Within mBEEF, the (100) surface of monoclinic HfO2 (space group P21/c) (15.1 Å film) is found to have a calculated band gap of 4.22 eV. As measured, bulk HfO2 (monoclinic, P21/c) has a band gap of 5.8 eV.
The (11-20) facet of trigonal MgZn2SSe2 (space group P3m1, trigonal) (8.0 Å film) was studied in HSE06, where its calculated band gap equals 3.30 eV.